Simulation summary

With HSE06 ΔSCF on r2SCAN+rVV10 geometries, we obtain for a C atom (in a molecule with no bond to the surface; bonded to 2 H, N and C; one of 4 alike) of intact adsorbed SiH2(NEt2)2 on (101) face of alpha-cristobalite SiO₂ carrying 4.9 hydroxyls per square nanometre as single silanols (θ = 0.61 nm⁻²) (remark: not checked against measurements) a core-level C 1s binding-energy shift (relative to C bonded to 2 H, N and C in gaseous SiH2(NEt2)2) of 0.46 eV.
With ωB97M-V/SMD//B3LYP-D4, we obtain for the intermediate in the aqueous cleavage of the Si-Cl bond of SiH2(SiH3)-Cl (a cluster model of silicon after a halogen's etch) by acid hydrolysis with H3O⁺ (3 further explicit waters, etchant at 1 mol/L, associative path; at this point: adduct) a bond order (Wiberg) of the Si–Cl linkage to the departing fragment of 0.67, an IAO charge on the central Si atom of 0.64 e, a net atomic charge of the leaving Cl from IAO population analysis of -0.50 e and a Wiberg bond order of the new Si–O bond of 0.21.
Calculations on a C atom (in CH3; bonded to 3 H, and to 3 Mo of the surface; one of 2 alike) of reacted GaMe3 (split into CH3Ga (on Mo) and 2 × CH3 (on Mo)) on adsorbate-free Mo(110) (θ = 0.89 nm⁻²) with r2SCAN ΔSCF on r2SCAN+rVV10 geometries (remark: not checked against measurements; other products may be lower) yield a C 1s core-level shift relative to C bonded to 3 H and Ga in gas-phase GaMe3, with the work function of the adsorbate-free surface added of -0.82 eV, an initial-state part of the C 1s shift (relative to C bonded to 3 H and Ga in gaseous GaMe3, after adding the adsorbate-free surface's work function) of 2.23 eV and a final-state (screening) part of the C 1s shift (relative to C bonded to 3 H and Ga in gaseous GaMe3, after adding the adsorbate-free surface's work function) of -3.05 eV.
With DD-RSH-CAM, we obtain for Ir substituting for Zr in zirconia in Pca2₁, #29 a full width at half maximum of the emission band at 300 K for electron capture at charge 0 of 0.68 eV.